formula & system & theory & average Born effective charge of Sc [e] & average Born effective charge of Hf [e] & average Born effective charge of Mo [e] & average Born effective charge of O [e] \\
\hline
Pca2₁ HfO$_{2}$ with Sc on 6.25% and Mo on 3.12% of the cation sites & stress-free, one quasi-random Hf29Sc2MoO64 cell & r2SCAN+rVV10 & 4.05 & 5.23 & 6.31 & -2.59 \\